At the PBEsol+SOC level, the (0001) face of cobalt(III) selenide in R-3c (5.2 Å film) shows an E_surf of 0.8 J/m^2.
At the DFT (PBEsol) level, the point defect Ru_{In} in φ-AgIn2 (1 in 16) shows a density of electronic states g(E) within roughly 0.4 eV on either side of the Fermi level of 0.436 states/eV per atom.
At the r2SCAN+SOC level, the point defect V_{Ca}^{0} (13-fold site) in Ca6AuAg in I4/mmm (32-atom cell, from the pure elements) (remark: doubtful: it includes the strain energy of another functional's geometry) shows a ΔEf of 1.4 eV.
According to DFT (PBEsol), Zr2Al3 in P4/m has a V/N of 18 Å3/atom.
According to mBEEF, the (110) face of RbAuC2 in P4/mmm (9.5 Å film) has an IP of 5.0 eV.
At the BLYP level, Ni7In3 in C2/m (remark: doubtful: the average over energy may be far from the value at the Fermi level itself, and can even change the other way) shows a density of electronic states g(E) within roughly 0.2 eV on either side of the Fermi level of 0.714 states/eV per atom.
According to PBE0, a neutral O vacancy (site 1 of 6) in CuZn2WO6 in P1 (30-atom cell) (remark: doubtful: the result may owe much to the strain of another method's geometry) has a computed largest eigenvalue gap in the neighborhood of the Fermi level of 1.373 eV and a computed E_LUMO − E_HOMO of 1.373 eV.
According to r2SCAN+D3(BJ), a 2D sheet of BiSbSe3 in Pmn21 (1 layer) has a computed band gap Eg of 1.1 eV.
At the r2SCAN meta-GGA level, the point defect V_{Co}^{0} (14-fold site) in Fe2Co3Pt in P-3m1 (36-atom cell, from the pure elements) shows a ΔEf of 1.8 eV.
At the DFT (PBEsol) level, the (0001) face of rhombohedral samarium oxyfluoride (12.8 Å film) shows an E_surf of 1.0 J/m^2.
According to WC, Cs2SnZn2Te4 in P-1 has a computed largest eigenvalue gap in the neighborhood of the Fermi level of 0.524 eV and a computed E_LUMO − E_HOMO of 0.524 eV.
According to HSE06 hybrid DFT, Cr4VTe8 in P-3m1 has a density of electronic states g(E) within roughly 0.4 eV on either side of the Fermi level of 0.263 states/eV per atom, a DOS spin polarization near EF of 45.49 % and a largest on-site spin moment of 3.587 Bohr magnetons.